First-principles data

At the r2SCAN+rVV10 level, tetragonal NbAs (101) on a cubic CdTe (110) substrate shows a shortest distance across of 2.69 Å and an interface dipole of 0.410 eV. At the r2SCAN with HSE06 band edges level, TiSi2 deposited on ZnSe (110) (remark: this method failed a lab check: a barrier's change between two contacts on one III–V crystal; this method failed a lab check: a barrier's change between two nitrides or other such compounds on Si or Ge) shows an electron barrier of 0.901 eV and a hole barrier of 1.39 eV. At the r2SCAN+rVV10 level, cubic HfW2 (100) on an orthorhombic TiSi (110) substrate shows a work of separation of 4.17 J/m², a shortest distance across of 2.44 Å and a contact potential of -0.215 eV. According to r2SCAN+rVV10, sulvanite-type Cu3TaTe4 (100) on a tetragonal Cu2HgSiTe4 (001) substrate has a work of separation of 0.723 J/m², a shortest distance across of 2.58 Å and an interface dipole of -0.436 eV. According to r2SCAN+rVV10, cubic LaRh2 (100) on a rhombohedral BaTiO3 (11-20) substrate has a shortest distance across of 2.28 Å and an interface dipole of -0.919 eV. At the r2SCAN+rVV10 level, cubic GaAs (110) on a tetragonal SnO2 (100) substrate shows a work of separation of 0.861 J/m², a shortest distance across of 1.87 Å and an interface dipole of -0.912 eV. According to r2SCAN+rVV10, tetragonal TiAl (101) on an orthorhombic MgTi2O5 (001) substrate (remark: this method failed a lab check: work of separation) has a work of separation of 1.90 J/m². At the r2SCAN+rVV10 level, F-43m VFeSb(110) on F-43m GaAs(110) shows a work of separation of 2.46 J/m², a shortest distance across of 2.31 Å and an interface dipole of 0.130 eV. At the r2SCAN+rVV10 level, CH/HfS3 bilayer (remark: unreliable, as it has next to no gap) shows a binding energy of 14.9 meV/Å², a spacing of 2.76 Å and an interface dipole of -0.0366 eV. At the r2SCAN+rVV10 with HSE06 band edges level, the CaFe2O4-type SrIn2O4 (100)/hexagonal WSe2 (0001) heterojunction shows a valence offset (film less substrate) of -1.60 eV and a conduction offset (film less substrate) of 0.469 eV. At the HSE06 with r2SCAN's spin-orbit shift level, GeH/HfSSe bilayer (remark: unreliable, as it has next to no gap) shows a calculated lower sheet's gap of 1.41 eV and a calculated upper sheet's gap of 1.95 eV. At the r2SCAN+rVV10 with HSE06 band edges level, tetragonal Ta2Si (101) on top of orthorhombic PdP2O6 (210) (remark: this method failed a lab check: a barrier's change between two metals on one substrate) shows an electron barrier of 2.93 eV and a hole barrier of 1.02 eV.